First-principles data

monoclinic hafnium(IV) oxide (space group P21/c, monoclinic), substitutional C impurity at the O site, O site in a shell of 3 Hf, mean radius 2.08 Å, charge states +4 and +3 with net moments of 0 μB and 1 μB respectively, the +4 state being metastable
functional: HISS
remark: it has rearranged away from the named sites; such barriers missed their lab check, and real ones can be far lower
activation barrier for capture of an electron at charge +4, Marcus model: 0.83 eV